First-principles data

At the r²SCAN level, InFeB2O6 (R-3) (+2% strain along the [11-20] axis, no transverse cell relaxation) (remark: not the ground state) shows a magnetization M of 0.50 μ_B/atom. At the GGA-PBEsol level, NiPtAl2 (P4/mmm) (lattice fixed to that of RuPtAl2) shows a magnetization M of 0.00 μ_B/atom. According to GGA-PBEsol, Li3CeBi2 (P-3m1) (+1.5% biaxial strain in the (10-10) plane) has a magnetization M of 0.17 μ_B/atom. According to WC, Mn5S4Se (Cm) (remark: not the ground state) has a magnetization M of 2.49 μ_B/atom.